Calculated properties

YBO$_{2}$Se (Cmc2$_{1}$), Be on the B site by DFT-HSE06 => acceptor ionization energy (-1/0) 0.12 eV, transition level ε(-1/0) measured down from the CBM 3.16 eV
La$_{4}$Si$_{2}$O$_{7}$Se$_{3}$ (I4$_{1}$/amd), O monovacancy, Wyck. 16h, x/a = 0, y/b = 0.03, z/c = 0.17 by r²SCAN with HSE06 band edges (remark: further charges may be stable) => transition level ε(0/+2) measured from the VBM 1.35 eV, transition level ε(0/+2) measured down from the CBM 1.98 eV
Ge$_{5}$Si$_{11}$ (Cm), As on the Ge site, 2a site at (0.87, 0, 0.06) by r²SCAN with HSE06 band edges => transition level ε(0/+1) measured from the VBM 1.02 eV, donor ionization energy (0/+1) 0.03 eV
antifluorite magnesium germanide (Fm$\bar{3}$m), Pm on the Mg site by DFT-HSE06 (remark: 4f levels left out) => transition level ε(0/+1) measured from the VBM 0.51 eV, donor ionization energy (0/+1) 0.00 eV
Cu$_{8}$SiSe$_{6}$ (Pmn2$_{1}$), Cu monovacancy, 2a site at (0, 0.09, 0) by r²SCAN with HSE06 band edges (remark: By its imaginary polar vibration the perfect crystal would distort at 0 K, and these numbers are for the undistorted form) => acceptor ionization energy (-1/0) 0.03 eV, transition level ε(-1/0) measured down from the CBM 1.26 eV
CdSnAsP (I2$_{1}$2$_{1}$2$_{1}$), C on the As site by DFT-HSE06 => acceptor ionization energy (-1/0) 0.03 eV, transition level ε(-1/0) measured down from the CBM 0.72 eV
pyrochlore-type scandium disilicate, native O interstitial by DFT-HSE06 (remark: further charges may be stable) => transition level ε(-2/0) measured from the VBM 3.24 eV, transition level ε(-2/0) measured down from the CBM 2.43 eV
Pb$_{6}$B$_{10}$O$_{21}$ (P$\bar{1}$), N on the O site, Wyckoff position 2i (0.26, 0.68, 0.89) by r²SCAN with HSE06 band edges (remark: further charges may be stable) => acceptor ionization energy (-1/0) 1.77 eV, transition level ε(-1/0) measured down from the CBM 2.59 eV
Ca$_{4}$Nb$_{2}$O$_{9}$ (P2$_{1}$/c), F on the O site, Wyckoff position 4e at (0.17, 0.17, 0.55) by DFT-HSE06 (remark: further charges may be stable) => transition level ε(0/+1) measured from the VBM 4.47 eV, donor ionization energy (0/+1) 0.48 eV
MgSeO$_{4}$ (magnesium selenate) (Pnma), H at an interstitial site by r²SCAN with HSE06 band edges => transition level ε(0/+1) measured from the VBM 3.28 eV, donor ionization energy (0/+1) 2.35 eV, acceptor ionization energy (-1/0) 3.39 eV, transition level ε(-1/0) measured down from the CBM 2.24 eV
monoclinic HfO2 (P21/c), Nb on Hf's site next to Si on Hf's site by DFT-HSE06 => transition level ε(-2/-1) measured from the VBM 4.88 eV, transition level ε(-2/-1) measured down from the CBM 0.81 eV, transition level ε(-3/-2) measured from the VBM 5.23 eV, transition level ε(-3/-2) measured down from the CBM 0.46 eV
reidite (ZrSiO4) (I41/a), Al on Si's site by DFT-HSE06 => transition level ε(0/+1) measured from the VBM 0.53 eV, donor ionization energy (0/+1) 5.45 eV, acceptor ionization energy (-1/0) 0.70 eV, transition level ε(-1/0) measured down from the CBM 5.28 eV
Sn$_{3}$O$_{4}$ (tritin tetroxide) (P4$_{2}$/mbc), N on the O site, Wyck. 8h, x/a = 0.1, y/b = 0.62, z/c = 0 by r²SCAN with HSE06 band edges (remark: further charges may be stable) => acceptor ionization energy (-1/0) 0.70 eV, transition level ε(-1/0) measured down from the CBM 1.66 eV
Ta2FePtSn2 (I-42d), interstitial H by r²SCAN with HSE06 band edges => transition level ε(-1/+1) measured from the VBM 1.15 eV, transition level ε(-1/+1) measured down from the CBM 0.25 eV
Pb$_{4}$O(BO$_{3}$)(PO$_{4}$) (P2$_{1}$/c), O monovacancy, Wyckoff position 4e at (0.21, 0.72, 0.16) by r²SCAN with HSE06 band edges (remark: further charges may be stable) => transition level ε(0/+2) measured from the VBM 2.23 eV, transition level ε(0/+2) measured down from the CBM 1.69 eV
C7H7NO6Sr (P-1), O vacancy, site 2i at 0.35 0.85 0.47 by DFT-HSE06 => transition level ε(0/+2) measured from the VBM 2.22 eV, transition level ε(0/+2) measured down from the CBM 2.54 eV